compound & case & functional & remark & C-H bond distance [Å] & length of the C–C bond [Å] & perpendicular height above the outermost heavy atom of the adsorbate-free substrate [Å] \\
\hline
pristine TiN(100) & C atom (in C4H10N; bonded to 3 H and C; one of 2 alike) of the adsorbed product of the step SiH2(NEt2)2 → SiH2(NEt2)* + NEt2*, 0.86 nm⁻² coverage & r2SCAN+rVV10 & the program warned about the relaxation's electronic state; the product may have lower forms & 1.09 & 1.53 & 3.5 \\